Simulation summary

Crystal  Symmetry  Case  Method  Remark  Result
ErNiO$_{2}$ (erbium nickel oxide)  R$\bar{3}$m  -  MACE-MPA-0 (machine-learned potential)  not the ground state  min. optical phonon freq. at Γ (imag. as negative) 91.27 cm^-1
CoFe7  Fm-3m  -  EAM (force field)  -  min. optical phonon freq. at Γ (imag. as negative) 98.41 cm^-1
InGa6N3As4  R3m  -  SevenNet-l3i5 (machine-learned potential)  -  min. optical phonon freq. at Γ (imag. as negative) 28.81 cm^-1
Sr2TiOsO6  Fm-3m  -  GGA-PBEsol  -  min. optical phonon freq. at Γ (imag. as negative) 26.56 cm^-1
CoNi$_{2}$InSb (cobalt nickel indium antimonide)  P3m1  -  PET-OMat-S (machine-learned potential)  -  min. optical phonon freq. at Γ (imag. as negative) 82.25 cm^-1
MoRuCo  Amm2  -  MACE-MPA-0 (machine-learned potential)  -  min. optical phonon freq. at Γ (imag. as negative) 93.24 cm^-1
ScAl$_{6}$BN$_{8}$  P3m1  -  GGA-PBEsol  -  min. optical phonon freq. at Γ (imag. as negative) 51.52 cm^-1; mean high-frequency relative permittivity 5.097; orientationally averaged refractive index in the long-wavelength limit 2.258; extraordinary minus ordinary refractive index -0.035
KHgTlCl$_{6}$ (potassium mercury thallium chloride)  P312  -  GGA-PBEsol  -  min. optical phonon freq. at Γ (imag. as negative) 29.75 cm^-1; mean high-frequency relative permittivity 3.316; orientationally averaged refractive index in the long-wavelength limit 1.821
Pb2Hg2SSe3  P3m1  -  PET-MAD-S 1.6 (machine-learned potential)  -  min. optical phonon freq. at Γ (imag. as negative) -28.21 cm^-1
PbGe$_{4}$Se$_{5}$  Immm  -  SevenNet-l3i5 (machine-learned potential)  -  min. optical phonon freq. at Γ (imag. as negative) -91.16 cm^-1
Ge$_{2}$SeTe  -  sheet, ε$_{biax}$ = -0.75% in plane  GGA-PBEsol  -  min. optical phonon freq. at Γ (imag. as negative) 60.20 cm^-1
intermetallic PdCu$_{2}$Ag  P4/mmm  -  EAM (force field)  -  min. optical phonon freq. at Γ (imag. as negative) 110.5 cm^-1
CoCuAl  I4mm  -  GGA-PBEsol  -  min. optical phonon freq. at Γ (imag. as negative) 210.6 cm^-1
intermetallic CoPd$_{3}$Sn$_{4}$  P$\bar{3}$m1  -  MACE-MPA-0 (machine-learned potential)  -  min. optical phonon freq. at Γ (imag. as negative) 69.23 cm^-1
FeB$_{2}$ (iron boride)  P6/mmm  -  PET-OMat-S (machine-learned potential)  -  min. optical phonon freq. at Γ (imag. as negative) 181.7 cm^-1
C$_{18}$H$_{10}$Cl$_{2}$O$_{2}$S$_{2}$  P$\bar{1}$  ε_[100] = -3.6%, uniaxial  rVV10  -  min. optical phonon freq. at Γ (imag. as negative) 57.64 cm^-1